{"compound": "initially bare Au(100), after adsorbing 17.8 Cl per nm²", "system": "1.34 nm² cell", "method": "r²SCAN+rVV10", "remark": "a lower structure may exist; a rebuilt layer, which a real surface needn't reach; from a provisional projection", "ICOHP_avg,before of retained Au–Au back bonds for surface Au that ends up bonded to 1 added Cl [eV]": -0.67, "avg. ICOHP (Au–Au back bonds, intact), after modification, surface Au bound to 1 added Cl [eV]": -0.78}